{"compound": "Co2Rh", "space_group": "Pnma", "method": "r2SCAN", "bulk modulus [GPa]": 231}
{"compound": "LaNdMn2As2Te2", "space_group": "Pmm2", "method": "r2SCAN+rVV10", "bulk modulus [GPa]": 60}
{"compound": "Re3OsN", "space_group": "Pmm2", "method": "r2SCAN", "bulk modulus [GPa]": 418}
{"compound": "Cu2CdSnTe3Se", "space_group": "Cm", "method": "r2SCAN+rVV10", "bulk modulus [GPa]": 54}
{"compound": "Be11CN6", "space_group": "R3", "method": "r2SCAN", "bulk modulus [GPa]": 216}
{"compound": "LiFe3PdAl5", "space_group": "R3m", "method": "PBEsol", "bulk modulus [GPa]": 148}
{"compound": "Li3MnO4", "space_group": "Pmn21", "method": "r2SCAN", "bulk modulus [GPa]": 71}
{"compound": "Y2Zr4O11", "space_group": "Cm", "method": "r2SCAN", "bulk modulus [GPa]": 208}
{"compound": "Mg3CrRu2", "space_group": "I-4m2", "method": "r2SCAN", "bulk modulus [GPa]": 83}
{"compound": "NbCrC", "space_group": "P4/nmm", "method": "r2SCAN", "bulk modulus [GPa]": 177}
{"compound": "PrCu3ScTc3O12", "space_group": "P2/c", "method": "r2SCAN+U+rVV10", "bulk modulus [GPa]": 224}
{"compound": "Hf4Ir3Cu", "space_group": "Pm", "method": "r2SCAN", "bulk modulus [GPa]": 176}
{"compound": "Nb2Mn", "space_group": "I4/mmm", "method": "r2SCAN", "bulk modulus [GPa]": 210}
{"compound": "Cu2MoO5", "space_group": "I41/a", "method": "r2SCAN", "bulk modulus [GPa]": 103}
{"compound": "TaTcOsGe", "space_group": "F-43m", "method": "r2SCAN+rVV10", "bulk modulus [GPa]": 285}
{"compound": "NbMnSb", "space_group": "F-43m", "method": "r2SCAN", "bulk modulus [GPa]": 110}
{"compound": "HfNbMn3Al", "space_group": "P63mc", "method": "r2SCAN", "bulk modulus [GPa]": 97}
{"compound": "Sc8FeRu3Cd4", "space_group": "Pm-3m", "method": "r2SCAN", "bulk modulus [GPa]": 101}
{"compound": "CrMoO3", "space_group": "R-3", "method": "r2SCAN+U", "bulk modulus [GPa]": 214}
{"compound": "Ni3CuGeSi3", "space_group": "Pm", "method": "r2SCAN+rVV10", "bulk modulus [GPa]": 157}
{"compound": "Ca2Lu3Co5C5", "space_group": "P42", "method": "r2SCAN", "bulk modulus [GPa]": 116}
{"compound": "TiVB4", "space_group": "P6/mmm", "method": "r2SCAN", "bulk modulus [GPa]": 277}
{"compound": "SrV4O10", "space_group": "P-1", "method": "r2SCAN+U", "bulk modulus [GPa]": 100}
{"compound": "KNiO2", "space_group": "C2/c", "method": "r2SCAN+U", "bulk modulus [GPa]": 36}
{"compound": "LiNi3O4", "space_group": "I41", "method": "r2SCAN+U", "bulk modulus [GPa]": 170}
{"compound": "ordered Hf0.5Ti0.5Fe2", "space_group": "F-43m", "method": "r2SCAN", "bulk modulus [GPa]": 150}
{"compound": "NaYSn", "space_group": "P4/nmm", "method": "r2SCAN", "bulk modulus [GPa]": 43}
{"compound": "Y2ScBi2Te", "space_group": "P63/mmc", "method": "r2SCAN", "bulk modulus [GPa]": 61}
{"compound": "Hf2Nb3S2", "space_group": "I4/mmm", "method": "r2SCAN", "bulk modulus [GPa]": 95}
{"compound": "Ag2MgSiTe4", "space_group": "I-4", "method": "r2SCAN+rVV10", "bulk modulus [GPa]": 46}
{"compound": "Sr4Mn2NCl9", "space_group": "P-421m", "method": "r2SCAN+U+rVV10", "bulk modulus [GPa]": 43}
{"compound": "CaVO2", "space_group": "Fd-3m", "method": "r2SCAN", "bulk modulus [GPa]": 150}